Calculated properties

Compound  Symmetry  System  Theory  Remark  Result
Au₂Ba  P6/mmm, hexagonal  electrons  r2SCAN with spin–orbit coupling  The undoped crystal's own electrons and holes change the coefficient by 10 μV/K or more up to 10²¹ per cm³ at 300 K, up to 10²¹ at 600 K and up to 10²¹ at 900 K, and the second set's often at heavier doping and lower temperature too. Those values hang on the overlap, and on giving electrons and holes the same relaxation time. r2SCAN can close a real gap. HSE06 gives these bands no gap  Seebeck coefficient at 600 K (doping 1e+18 per cm³) -13 μV/K; Seebeck coefficient at 600 K (doping 1e+19 per cm³) -13 μV/K; Seebeck coefficient at 600 K (doping 1e+20 per cm³) -13 μV/K; Seebeck coefficient at 600 K (doping 1e+21 per cm³) -12 μV/K
MgSbF₅  P2₁/c, monoclinic  at 300 kelvin  DFT (r2SCAN)  -  lattice thermal conductivity (a) 2.2 W/(m K); lattice thermal conductivity (b) 1.8 W/(m K); lattice thermal conductivity (c) 1.8 W/(m K)
HfTaVO6  P42nm  at 600 K  r2SCAN+U  -  frequency below which heat is carried (50%) 69 cm-1; frequency below which heat is carried (90%) 207 cm-1
CsCu3O2  P-3m1  at 300 K  DFT (r2SCAN)  -  median free path (heat carriers) 3.4 nm; median speed (heat carriers) 1.4 km/s; median lifetime (heat carriers) 2.4 ps